Relaxed structures from a DFT study of these cases:
- bulk wurtzite Zn0.67Mg0.33O; ordered alloy with zigzag chains of the rarer cation, stress-free
- bulk NiAs-type MoN; stress-free
- a shorted capacitor of wurtzite Zn0.67Mg0.33O (0001) between Mo-ended MoN(0001) electrodes; 8 cation planes thick, ordered alloy with zigzag chains of the rarer cation, NiAs-type MoN strained to fit the film, single domain

They can include metastable forms, forms that only their symmetry keeps from distorting, and reference structures, such as a clean host or a free molecule. Many lattices were held, and may come from another functional. Learned potentials proposed many of the starting structures, and made any amorphous part.

A periodic stack of film and electrode (8 Mg, 20 Mo, 16 N, 24 O and 16 Zn atoms), relaxed in r2SCAN+rVV10 with its third lattice vector free:
84
Lattice="5.6074 0 0 -2.8037 4.8578 0 0.8821 2.3373 34.9764" pbc="T T T"
Zn 2.981 1.793 0.025
Mg 0.074 0.008 0.051
O -0.018 3.195 1.873
O 2.8 1.649 2.029
O 2.763 4.861 1.971
Mg -0.927 4.85 2.503
Zn 4.663 1.631 2.635
Zn 1.816 3.238 2.579
O -0.98 4.836 4.491
O 4.653 1.604 4.591
O 1.826 3.244 4.554
Zn 2.754 1.6 5.129
Zn -0.04 3.247 5.176
Mg 2.78 4.84 5.17
O 2.766 1.6 7.115
O 2.794 4.846 7.14
O -0.034 3.242 7.153
Zn 4.634 1.609 7.729
Zn 1.846 3.221 7.738
Mg -0.954 4.856 7.76
O 4.622 1.611 9.721
O 1.838 3.234 9.728
O -0.981 4.866 9.728
Zn -0.043 3.234 10.301
Mg 2.757 4.86 10.307
Zn 2.762 1.62 10.36
O -0.027 3.24 12.295
O 2.794 4.855 12.273
O 2.777 1.602 12.377
Zn 4.692 1.61 12.895
Zn 1.833 3.268 12.886
Mg -0.975 4.821 12.912
O 4.688 1.631 14.908
O 1.877 3.297 14.896
O -0.97 4.864 14.905
Zn 2.794 1.644 15.14
Zn 0.011 3.253 15.563
Mg 2.788 4.89 15.616
O 0.108 3.248 17.487
O 2.832 4.926 17.548
Mg -1.107 4.429 18.454
Zn 5.338 1.662 18.705
Zn 1.6 3.815 18.69
O -0.29 6.091 19.38
Mo 2.617 2.836 20.931
Mo 1.128 5.424 20.928
Mo -0.194 2.958 21.009
Mo -1.552 5.436 21.02
N 2.608 4.559 22.238
N 4.008 2.129 22.37
N 1.228 2.162 22.425
N -0.184 4.598 22.39
Mo 2.66 3.041 23.811
Mo 5.354 2.977 23.839
Mo 1.295 5.334 23.812
Mo 3.953 5.321 23.832
N -0.195 6.195 25.147
N 1.211 3.762 25.238
N 4.01 3.768 25.338
N 2.61 6.188 25.267
Mo 2.555 2.862 26.678
Mo 5.495 2.933 26.683
Mo 1.113 5.415 26.674
Mo 4.084 5.458 26.692
N 4.011 2.148 28.101
N -0.191 4.567 28.143
N 2.615 4.569 28.053
N 1.211 2.137 28.214
Mo 5.36 2.942 29.531
Mo 1.289 5.368 29.53
Mo 2.642 3.019 29.55
Mo 3.964 5.321 29.559
N 1.213 3.741 31.009
N 2.639 6.176 31.024
N 3.964 3.76 31.123
N -0.204 6.194 31.076
Mo 5.387 2.948 32.332
Mo 1.205 5.392 32.338
Mo 2.623 2.916 32.516
Mo 4.05 5.35 32.514
O 1.076 3.838 33.704
O 2.522 6.256 33.765
O 2.889 2.536 34.706
Zn 0.276 5.486 34.943
